Aluminum dissolved at low concentration in Ti6C5 (C2/m) was studied in DFT (LDA), where its E_sol(Al_Ti) equals 1.54 eV, its enthalpy of solution of Al substituting for Ti at the solubility limit equals 1.94 eV and its ΔV per Al-for-Ti substitution equals -0.4 Å3.